Calculated properties

UOSe [#129] by r2SCAN meta-GGA => magnetization 0.43 T, spin polarisation at the Fermi level 100 %
LaPt4Ga [Cmmm] by r2SCAN meta-GGA => compression modulus 173 GPa
ZrTaAg [P4/nmm] by r2SCAN meta-GGA (remark: metallic, and in good metals electrons carry most of the heat) => electronic heat conductivity λe at 300 K by the Wiedemann–Franz–Lorenz law 24 W m-1 K-1, Pugh's ratio B/G 2.63, longitudinal sound velocity vL 4.33 km s⁻¹, transverse elastic wave velocity vt 2.17 km s⁻¹, mean sound velocity vm 2.44 km s⁻¹, ΘD 271 K, minimum lattice thermal conductivity 0.67 W m-1 K-1
CeHO [#166] by r2SCAN meta-GGA => in-plane (ab) hole effective mass 9.0 m0, effective hole mass along the crystallographic c axis 7.5 m0
AuCu2Pd2Mn [#26] by r2SCAN meta-GGA => Mn 3d partial density of states at the Fermi level per eV per Mn atom 0.21, Pd 4d partial density of states at the Fermi level per eV per Pd atom 0.19, Cu 3d partial density of states at the Fermi level per eV per Cu atom 0.11, Au 5d partial density of states at the Fermi level per eV per Au atom 0.051
Pt3Mg2Y [#123] by r2SCAN meta-GGA => CIELAB lightness L* 84, a* 0.00, CIELAB b* (+ yellow, − blue) 7, CIELAB chroma C* 7
SnZn2Rh5La2 [#127] by r2SCAN meta-GGA => volume-normalized absorption cross section of a small nanosphere in water (400–700 nm) 15 μm²/μm³, volume-normalized absorption cross section of a small nanosphere in water (700–1350 nm) 5.7 μm²/μm³
IrFe15 [#221] by r2SCAN meta-GGA => Ir local moment 0.67 μB
CaAsP [Pm] by r2SCAN meta-GGA => Pugh's ratio B/G 1.54, longitudinal sound velocity vL 5.28 km s⁻¹, transverse elastic wave velocity vt 3.11 km s⁻¹, mean sound velocity vm 3.45 km s⁻¹, ΘD 368 K, minimum lattice thermal conductivity 0.82 W m-1 K-1
CuYCsBr6 [#1] by r²SCAN+rVV10 shifted to the HSE06 gap => static index of refraction (electronic only) 1.93, optical dielectric constant 3.72, refractive index at 589 nm 2.33, Δn (long-wavelength limit) 0.160, birefringence value (Δn) at λ = 589 nm 0.419, photon energy hν at the 1 per micron onset of direct absorption 2.09 eV
Ru2GdCe2 [#15] by r2SCAN meta-GGA => E_form -0.40 eV atom⁻¹
AlNi2 [#62] by r2SCAN meta-GGA => volume-normalized absorption cross section of a small nanosphere in water (400–700 nm) 23 μm²/μm³, volume-normalized absorption cross section of a small nanosphere in water (700–1350 nm) 4.3 μm²/μm³